At the r2SCAN+rVV10 level, CsAsP2Se7 (space group #5) shows a hole mass (along b) of 1.4 m_e, a hole mass (at 6° from [10−1]) of 1.8 m_e and a hole mass (at 23° from [101]) of 2.2 m_e.
At the r2SCAN+rVV10 level, Pb2CdBr6 (space group P-3) shows a distance to the next valence band of 0.11 eV.
At the DFT-r2SCAN level, ZrHf4 (space group #166) shows a states at Fermi level with spin-orbit coupling of 1.42 per eV per atom and a cohesive energy with spin-orbit coupling of 5.85 eV/atom.
According to DFT-HSE06, HgPF6Cl (space group #5) has a theoretical band gap of 3.6 eV.
At the DFT-r2SCAN level, MgV2O6 (space group P21) shows a field gradient Vzz (Mg) of -1.50 ×10²¹ V/m², a field gradient's asymmetry (Mg) of 0.98, a quadrupole coupling size (Mg) of 7.20 MHz and a highest NQR line (Mg) of 1.91 MHz.
According to DFT-r2SCAN, sudburyite (PdSb) (space group P63/mmc) has a unscreened plasma energy of free electrons of 6.85 eV, a least unscreened plasma energy over polarisations of 6.78 eV, a lowest plasmon of 15.25 eV, a plasmonic quality −ε1/ε2 at 633 nm of 0.99, a sunlight absorbed by an opaque piece of 28 % and a daylight through a 10 nm film of 29 %.
At the DFT-r2SCAN level, In3IrNb12 (space group #47) shows a mean Bader charge (Nb) of 0.38 e, a mean Bader charge (Ir) of -2.13 e and a mean Bader charge (In) of -0.82 e.
According to DFT-r2SCAN, GaCo2Gd6 (space group #71) has a log moment slope with log volume of 0.27 and a hydrostatic bulk modulus of 49.1 GPa.
At the r2SCAN+rVV10 shifted to the HSE06 gap level, AgRb2Br3 (space group #62) shows a refractive index at 589 nm (along a) of 1.78, a refractive index at 589 nm (along b) of 1.80 and a refractive index at 589 nm (along c) of 1.78.
According to DFT-r2SCAN, Zn3Rh4Ge (space group #139) has a theoretical band gap of 0.0 eV.
At the r2SCAN+U level, Li2CuNiF6 (space group P21/c) shows an energy of formation of -2.5 eV per atom.
According to r2SCAN+rVV10, C18H12F2O6 (space group #14) has an energy above hull of 331 meV/atom, a cohesive energy of 5.22 eV/atom and a density of 1.63 g/cm³.
At the DFT-r2SCAN level, the 193Ir nuclear gamma resonance (NGR) spectrum of Ir2NbHfCa (space group #119) shows an isomer shift against Ir metal (Ir) of 2.80 mm/s.
According to DFT-r2SCAN, TaSrO3 (space group #74) has a states at the Fermi level of 0.22 per eV per atom.
According to r2SCAN+rVV10, Ba2PtAuN (space group P4/mmm) has a field gradient Vzz (Ba) of -21.2 ×10²¹ V/m², a field gradient's asymmetry (Ba) of 0.14, a quadrupole coupling size (Ba) of 121 MHz, a highest NQR line (Ba) of 60.7 MHz, a field gradient Vzz (N) of -0.45 ×10²¹ V/m² and a field gradient's asymmetry (N) of 0.00.
According to DFT-r2SCAN, Fr2Hg2F7 (space group C2/m) has a daylight through a 10 nm film of 95 %, a width of hyperbolic range of 1.50 eV and a mean interband ε2 from 800 to 2500 nm of 0.50.
At the DFT-r2SCAN level, SnPt6Rh2 (space group #136) shows an interband ε2 (3 eV) of 13 and an interband ε2 (5 eV) of 5.9.
According to DFT-r2SCAN, ReEu3O6 (space group #14) has a resistivity times mean free path along worst axis of 92.8 ×10⁻¹⁶ Ω m² and a spin polarisation of current of 100 %.
At the DFT-r2SCAN level, NaCa3RhO6 (space group R-3c) shows a quadrupole coupling size (Ca) of 2.70 MHz, a highest NQR line (Ca) of 0.571 MHz, a field gradient Vzz (Rh) of 14.1 ×10²¹ V/m², a field gradient's asymmetry (Rh) of 0.25, a field gradient Vzz (O) of 8.93 ×10²¹ V/m² and a field gradient's asymmetry (O) of 0.33.
According to r2SCAN+U, RuPuCa2O6 (space group #14) has an energy above hull of 69 meV/atom and a density of 6.69 g/cm³.
At the r2SCAN+U level, CrInO3 (space group #148) shows a mean Bader basin volume (In) of 11.8 Å³, a mean Bader basin volume (Cr) of 7.9 Å³ and a mean Bader basin volume (O) of 12.1 Å³.
At the r2SCAN+rVV10 level, BaLa5Te8 (space group I-4) shows an electrons per atom (filled shells, Ba 5p) of 6.0, a band centre from the Fermi level (filled shells, Ba 5p) of -14.64 eV, an electrons per atom (filled shells, La 5d) of 2.0, an electrons per atom (filled shells, La 4f) of 0.2, a band centre from the Fermi level (filled shells, La 4f) of -2.67 eV and an electrons per atom (filled shells, Te 5s) of 1.7.
According to DFT-r2SCAN, Mg2Rb3H7 (space group #139) has a volume of 16 Å³ per atom.
At the DFT-r2SCAN level, In4Mg2Ba3 (space group #12) shows a states at the Fermi level of 0.66 per eV per atom.